Computed values

compound; space group; method; mean energy of the filled palladium 4d states measured from the valence band edge [eV]; 3p orbital population per S atom (occupied states); mean energy of the filled sulfur 3p states measured from the valence band edge [eV]
CeK₂Pd₃S₆; Fmmm; r²SCAN+rVV10; -2.60; 4.6; -2.45